DFT results

Formula	System	Functional	Remark	Result
methylated amorphous SiO₂ as a model for SiOCH, with 2.8 Si–CH₃ nm⁻² and 1.4 OH nm⁻²	reaction Mo(C6H6)2 → Mo(C6H6)* + C6H6, 1.45 nm² cell	optB88-vdW//r2SCAN+rVV10	r2SCAN+rVV10 missed its lab check on barriers; a lower path may exist; from a constrained structure, not a true saddle; one patch of a glass that a learned potential made; the slab may have a lower form	activation energy from the adsorbed state 1.37 eV
amorphous InGaZnO4 (cooled at 3 K/ps)	In atom (bonded to 5 O; 3.73 Å from the defect) at an O vacancy (charge +2; the missing O was bonded to 3 Ga; nearest metals Ga at 1.7 Å, Ga at 2.1 Å, Ga at 2.7 Å, Ga at 2.7 Å and In at 3.3 Å)	r²SCAN	not checked against measurements; a learned potential made the glass; includes a lasting rearrangement of the glass; without the cell's charged background, about 0.2 eV higher per unit of positive charge; with the core hole its sign may differ	initial-state chemical shift of the In 1s binding energy from its mean in the defect-free film 0.05 eV; change in the atom's initial-state In 1s binding energy on introducing the defect 0.04 eV